Simulation summary

Compound; Space group; Functional; Remark; Energy of mixing from InP and InSb in the F-43m structure [meV/atom]
In₂SbP; P4̄m2, no. 115; PBE; -; 50.55
In₄SbP₃; P4̄3m, no. 215; PBE; doubtful: it includes the strain energy of another functional's geometry; 43.09